| formula | space group | functional | result |
|---|---|---|---|
| monoclinic aluminum niobate | - | r²SCAN shifted to the HSE06 gap | refractive index at long wavelengths 1.97; electronic permittivity 3.87; refractive index at 589 nm 2.01; birefringence at long wavelengths 0.098; birefringence at 589 nm 0.104; Abbe number 34 |
| TlCaIn2Br5 | #36 | r²SCAN+rVV10 | field gradient Vzz (Tl) -10.4 ×10²¹ V/m²; field gradient's asymmetry (Tl) 0.30; field gradient Vzz (Ca) -0.36 ×10²¹ V/m²; field gradient's asymmetry (Ca) 0.60; quadrupole coupling size (Ca) 0.358 MHz; highest NQR line (Ca) 0.074 MHz |